Calculated properties

With r²SCAN-D4//ωB97X-D3(BJ), we obtain for the gas-phase electron–ZnBrI collision process yielding the ZnBr⁺ fragment ion, a neutral I atom and 2 free electrons (remark: not checked against measurements) a 0 K thermochemical limit for the reaction of 12.09 eV.

Calculations on the gas-phase insertion SiH(N(CH3)2)3 + SiH2 → CH3N(CH3)Si(N(CH3)2)(SiH3)N(CH3)CH3 with ωB97X-D3(BJ) yield a Hirshfeld charge on the less positive Si at the reaction site in the product of 0.15 e and a Hirshfeld charge on the more positive Si at the reaction site in the product of 0.35 e.

With rev-vdW-DF2, we obtain for the band of the symmetric C-H stretch of CH3 bonded to N (4 modes per cell) at the reacting site after the step Hf(NMe2)4 → Hf(NMe2)3* + NMe2* on bare Ru(0001) (1.0 nm² cell) (remark: such values missed their lab check in r2SCAN+rVV10; the product may have lower forms) an intensity-weighted mean harmonic frequency of 2830 1/cm.

With DFT-PBEsol, we obtain for w-AlN:La with La at 16.7% of cation sites ((0001) film, equibiaxial strain 0%, one SQS realization, cell contents Al40La8N48) (remark: not checked against measurements) a static relative permittivity εr normal to c at constant strain of 11.90 and a c-axis static dielectric constant, strain-clamped of 14.01.

With DD-RSH-CAM, we obtain for N at an interstitial site in triclinic ZrHfO4 (P-1) (alloy with ordered site occupancies) (remark: a lower state may be missing; the guest may have taken a host atom's site; this method missed its lab check) a (−/3−) charge transition level above the VBM of 4.40 eV and a (−/3−) charge transition level below the CBM of 2.12 eV.

Calculations on an adsorbed gold atom on the Al/Au-terminated (10-1) facet of AuAl in the P21/m structure (β = 92° unit cell, ideal cut with the energetically most stable termination) with DFT-r2SCAN (remark: this method missed its lab check on pure metals' adatoms; a lower path may exist; may depend on the cell's size; this ideal face wouldn't be stable in equilibrium) yield a migration barrier perpendicular to [010] of 0.67 eV.

With r²SCAN-D4//ωB97X-D3(BJ), we obtain for the removal of one chlorine atom from an isolated WOCl4(OH2) molecule to leave WOCl3(OH2) (remark: not checked against measurements) a BDE(0 K) of 2.85 eV.

Calculations on a C atom (bonded to 3 H and C; one of 2 alike) of intact adsorbed iPrOH on Si(100)-p(2×2) (clean, buckled dimers) (at a coverage of 0.85/nm²) with PBEsol ΔSCF on r²SCAN+rVV10 geometries (remark: not checked against measurements) yield a core-level C 1s binding-energy shift (relative to C bonded to 3 H and C in gaseous iPrOH) of -0.14 eV.

With harmonic transition-state theory on optB88-vdW//rev-vdW-DF2, we obtain for the reaction MoF6* + Si* → MoF5* + SiF* on Mo(321) (remark: the same calculation in rev-vdW-DF2 missed its lab check on barriers; only an estimate, as no saddle converged; a reactant or product has no intact minimum) a log10 of the reverse reaction rate per site in s⁻¹ at unit coverages and 300 °C of -11.8.

With ωB97M-V/SMD//B3LYP-D4, we obtain for the fifth transition state in the aqueous cleavage of the Si-O bond of SiF3-OSi(OH)3 (a cluster model of SiO2) by NH3 (3 further explicit waters, etchant at 1 mol/L, associative path; at this point: Si-O breaks) a Si-O Wiberg bond order (bond to the leaving group) of 0.11, an IAO-derived charge of the silicon center of 1.99 e and a leaving-oxygen IAO charge of -0.90 e.

Calculations on bis(dimethylamino)dimethylsilane adsorbed on amorphous SiO2 with 4.1 OH/nm² (slab cell with a surface area of 1.45 nm²) with r²SCAN+rVV10 (remark: one patch of a glass that a learned potential made; the slab has a lower form) yield a change in the surface-normal dipole moment per cell on adsorption, positive if its positive end is on the vacuum side of 0.66 e Å, a ZPE correction to the adsorption energy of 0.08 eV and a harmonic entropy change of adsorption, ΔS_ads(250 °C, 1 bar) of -232 J/(mol K).

With r²SCAN+rVV10, we obtain for the reaction C6H9* + H2O → hexyne + OH* at a full inhibitor layer of 3-hexyne (bound by hexyne → C6H9* + ½ H2; 2.8 per nm²) on bare TiN(100) (1.78 nm² cell) a transition-state Bader charge of the reacting O atom of -1.21 e and a transition-state Bader charge of the reacting H atom of 0.52 e.

With DFT-r2SCAN, we obtain for H_i in a-InGaZnO4 (q = -1, H–In = 1.87 Å, H–Ga = 1.87 Å, nearest O at 2.49 Å from H) (remark: a learned potential made the glass; this method's wavenumbers just missed their lab check) a maximum harmonic vibrational wavenumber of H of 1420 1/cm and a H Bader charge of -0.47 e.

Calculations on the etch step SF6(g) → 3 F (each on 1 Pt) + SF3 (near the surface, with no covalent bond to it), where the SF3 is held as a cation (SF6 breaking its S-F bond) on clean Pt(111) (A = 1.07 nm² per surface cell) with r²SCAN+rVV10 (remark: not checked against measurements; its electronic state is in doubt) yield an adsorption energy of the unreacted molecule (negative = exothermic) of -0.32 eV and an energy of the product relative to the separated reactants of -0.32 eV.

Calculations on a Zn atom (bonded to 4 O; 3.75 Å from the defect) at an O vacancy holding one H (charge -1; as H on metal; the missing O was bonded to 1 In, 1 Ga and 1 Zn; nearest metals In at 1.7 Å, In at 2.0 Å, In at 2.3 Å, Zn at 2.3 Å and Zn at 3.7 Å) in amorphous mixed oxide of indium, gallium and zinc in the atomic proportions 5:1:6 with DFT-r2SCAN (remark: not checked against measurements; a learned potential made the glass; the structure isn't a minimum in HSE06; metals trap two of the electrons, and in HSE06 such forms are almost never as stable as charge +1; without the cell's charged background, about 0.2 eV higher per unit of positive charge; with the core hole its sign may differ) yield an initial-state contribution to the Zn 1s binding energy shift from the average over Zn atoms in the defect-free film of 0.05 eV and an initial-state ΔBE(Zn 1s) vs. the same atom without the defect of -0.12 eV.

Calculations on a (3 2 0)-oriented cubic Cu surface (Fm-3m) (unreconstructed (110) vicinal) with LDA on rescaled PBEsol geometries (remark: not checked against measurements) yield a surface energy per unit area of 2.16 J m-2. Experiment gives Cu (Fm-3m) a mean surface energy of 1.72 J/m² (polycrystal).

With r²SCAN+rVV10, we obtain for the polar Pca2₁ phase of ZrO2 with 6.25 cat.% Ca and compensating vacancies on 3.12% of O sites (no applied stress, one SQS realization with cell contents Zr30Ca2O62) (remark: not checked against measurements; the polar phase is strongly distorted) a mean electronic dielectric constant of 4.92.

With DFT-r2SCAN, we obtain for the TiSi2(001)/N/TiSi2(001) sandwich structure (C54 TiSi2, 3.4 N atoms per nm²) (layers listed bottom to top, close-packed rows aligned, a < b < c setting) (remark: an idealized interface) a σ_Bader(N) of -7.5 e/nm².

Calculations on W(CH)_ads → W_ads + CH_ads on tungsten (110) with RPBE//rev-vdW-DF2 (remark: this method puts whole depositions too far uphill) yield a ΔE of reaction with adsorbates at infinite separation of -0.43 eV.

Calculations on Sb on Zr's site in monoclinic ZrO2 (P21/c) with DFT-r2SCAN yield a nearest-neighbor Sb-O distance (charge state +1) of 1.98 angstrom, a Sb off-site displacement, q = +1 of 0.09 angstrom, a nearest-neighbor Sb-O distance (charge state -1) of 2.05 angstrom and a Sb off-site displacement, q = -1 of 0.15 angstrom.

Calculations on splitting of chemisorbed CH3CH2CH2CH3 into adsorbed CH3CH2CH2CH2 and a hydrogen adatom on Si-terminated NbSi2(10-12) with rev-vdW-DF2 (remark: this method missed its lab check; the surface itself rearranges) yield an activation energy from the adsorbed reactant of 1.20 eV and an energy of the activated complex relative to the reactant in the gas phase of 0.80 eV.

Calculations on the etch step F2(g) → F (near the surface, with no covalent bond to it) + F (on 1 B) (F2 breaking its F-F bond) on monolayer h-BN (1.35 nm² slab model) with RPBE//r²SCAN+rVV10 (remark: not checked against measurements; a spin crossing wasn't calculated; a structure isn't fully relaxed) yield a reverse activation energy of 0.20 eV.

With r²SCAN+rVV10, we obtain for single Rh atom on freestanding 1H-MoSe2 monolayer with one Se vacancy in the top Se layer (saddle-point geometry for through-sheet diffusion) a sheet deformation energy of 4.53 eV.

With DD-PBE0, we obtain for O at an interstitial site in amorphous In-Ga oxide (In:Ga = 2:1 at. ratio) (mean over sites, Fermi level at the conduction band minimum, against ½O2) (remark: a learned potential made the glass; not checked against measurements, and a related check on crystals missed) an E^f (q = 0) of 0.99 eV and an E^f (q = -2) of -1.23 eV.